Simulation summary

When the oxidation of the Si-Si bond in the silicon cluster model Si(SiH3)F2-SiH3 by aqueous H2O2/HCl (+3 explicit H2O, [preassociated etchant] = 1 M, stepwise oxidation) is calculated with LC-ωPBE-D3(BJ)/SMD//B3LYP-D4 (remark: this method missed its lab check; the change with temperature is unreliable), the log10 of the per-bond transition state theory rate in s⁻¹ at 80 °C with 1 M preformed etchant complex is -2.3.

We ran LC-ωPBE-D3(BJ)/SMD//B3LYP-D4 on H2SO4-induced splitting of In(OH)2(H2O)-OIn(OH)2(H2O) (In2O3 model cluster) at its In–O bond under aqueous conditions (pathway with the new ligand coordinating to the metal first, 3 additional explicit waters, preformed etchant complex at 1 mol/L) (remark: this method missed its lab check; the change with temperature is unreliable; the metal has fewer neighbors than in many solids, so may react far more easily than its film; the metal may hold too few waters; ωB97M-V's barriers on metals are below measured ones; forms with a further bridge, which can be much lower, were left out) and found that its log10 of the per-bond transition state theory rate in s⁻¹ at 80 °C with 1 M preformed etchant complex is 4.5 and its log10 of the per-bond transition state theory rate in s⁻¹ at 160 °C with 1 M preformed etchant complex is 5.9.

We ran PBE0-D3(BJ)/SMD//B3LYP-D4 on the aqueous oxidation of the Ge-H bond of GeH(GeH3)2-H (a cluster model of germanium) by H2O2 with F⁻ (3 additional explicit water molecules, 1 M preassociated etchant, single-step oxidation) (remark: this method missed its lab check; the change with temperature is unreliable; B3LYP-D4 and ωB97M-V disagree, so the saddle may be misplaced; ωB97M-V's barriers for Ge and SiGe are far above those from measured etch rates) and found that its log10 of the per-bond transition state theory rate in s⁻¹ at 80 °C with 1 M preformed etchant complex is -7.5.

When the aqueous cleavage of the Si-O bond of SiF3-OSiH3 (a cluster model of SiO2) by water (helped by ethylenediamine) (3 further explicit waters, etchant at 1 mol/L, associative path) is calculated with ωB97M-V/C-PCM//B3LYP-D4 (remark: this method missed its lab check; the change with temperature is unreliable; another path, with a much lower barrier, may be taken instead), the base-10 logarithm of the per-bond Eyring rate in s⁻¹ at 80 °C and an etchant concentration of 1 mol L⁻¹ is 6.2.